According to rev-vdW-DF2//r2SCAN+rVV10, the reaction O-H* + Mo(NtBu)2(NMe2)2 → O-Mo(NtBu)2(NMe2)* + HNMe2 (Mo(NtBu)2(NMe2)2 = bis(tert-butylimido)bis(dimethylamido)molybdenum) on amorphous WO₃ with an OH density of 4.1 nm⁻², as a model of native W oxide (1.46 nm² cell) (remark: not checked against measurements; a structure isn't fully relaxed; one patch of a glass that a learned potential made; other bonds change too; the product isn't quite the equation's) has a reaction energy (from the separated reactants to the adsorbed products) of -2.81 eV.

According to HSE06 hybrid DFT, Al migration by the interstitial mechanism in alpha-quartz SiO2 in P3221 (path: the lowest for long-range travel along one line, charge +3) (remark: not checked against measurements) has a migration barrier of 0.23 eV.